W5 cluster adsorbed on monolayer MoTe2, unreacted with the surface
functional: PBEsol
remark: the same calculation in r2SCAN+rVV10 missed its lab check; the flat form isn't level
energy of the heaped or upright form less the flat-lying form: -2.43 eV